When the gadolinium lithium oxide GdLiO₂ [R3̄m, #166] is calculated with DFT-HSE06, the hole effective mass (harmonic mean over directions) is 1.150 m₀ and the largest single-site spin moment (m_max) is 6.938 Bohr magnetons.

We ran DFT-r2SCAN on Ba₃BeN₂S [P4/mmm, #123] and found that its hole effective mass (harmonic mean over directions) is 0.794 m₀.